Calculated properties

r²SCAN+rVV10 predicts that a freestanding (110)-oriented tetragonal Hf0.5Zr0.5O2 (P42/nmc) thin film with a thickness of 6 cation layers (1 O replaced (2 F for each) per 26 Å² surface cell per side, layer-by-layer Hf/Zr ordering, indices of the 3.6 × 3.6 × 5.2 Å bulk cell) (remark: not checked against measurements; it may have no barrier to the lower form; only metastable) has a ⟨d_M–F⟩ for μ_2-F at the lower-E_vac surface of 2.14 Å, a Bader charge averaged over F sites bound to 2 cations on the face of lower vacuum level of -0.76 e, a ⟨d_M–O⟩ for μ_2-O at the lower-E_vac surface of 1.97 Å, a Bader charge averaged over O sites bound to 2 cations on the face of lower vacuum level of -1.17 e, a ⟨d_M–O⟩ for μ_3-O at the lower-E_vac surface of 2.16 Å and a Bader charge averaged over O sites bound to 3 cations on the face of lower vacuum level of -1.36 e. r²SCAN+rVV10 gives a polar o-phase (Pca21) ZrO2 (101) film with 6 layers of metal ions and vacuum on both sides (polarization along c, 1 F⁻ adsorbed on the positive surface and 1 O replaced by F on the negative surface per 37 Å² cell) (remark: not checked against measurements) an average M–F_2c bond length on the positive polar face of 2.26 Å, a ⟨q_Bader⟩ of F_2c at the positive polar surface of -0.78 e, an average M–O_2c bond length on the positive polar face of 2.03 Å, a ⟨q_Bader⟩ of O_2c at the positive polar surface of -1.27 e, an average M–O_3c bond length on the positive polar face of 2.17 Å and a ⟨q_Bader⟩ of O_3c at the positive polar surface of -1.32 e.